At the RPBE//rev-vdW-DF2 level, the reaction Ru(C2H5)Cp(CO)2* → Ru(CH3CH)Cp(CO)2* + H* on Ru(0001) precovered with 3.1 C2H5 per nm² (slab cell with a surface area of 1.59 nm²) (remark: the barrier may be too high, as the path starts above the reactants' lowest state; the reactant is unbound in this method, so this means little) shows an E<sub>TS</sub> − E<sub>IS</sub>, with the adsorbed reactant as initial state of 0.87 eV.